Calculated properties

Compound  Space group  System  Theory  248 nm refractive index calculated with the HSE06 hybrid functional  HSE06 birefringence at 248 nm
MnZnAl2Sb2Te2  R3m, #160  wavelength: 248  DFT-HSE06  2.72  0.454
SiSe  P6_3mc, #186  wavelength: 248  DFT-HSE06  3.43  1.028